{"compound": "amorphous InGaZnO4", "system": "Zn atom (bonded to 5 O; to 4 O without the defect; 3.09 Å from the defect) at interstitial H (charge -1; as a hydroxyl; nearest metals Ga at 2.5 Å, Ga at 2.5 Å, Ga at 2.8 Å, Ga at 2.9 Å and In at 3.0 Å)", "method": "HSE06 on r2SCAN geometries", "remark": "such values missed their lab check; a learned potential made the glass; metals trap two of the electrons, and in HSE06 such forms are almost never as stable as charge +1; includes a lasting rearrangement of the glass", "C_Q(⁶⁷Zn) [MHz]": 16.9}